First-principles data

Q: What does DFT (r2SCAN) give for monoclinic CaBa2F8 in C2/m, No. 12?
A: The magnetic moment per atom is 0.18 μB/atom.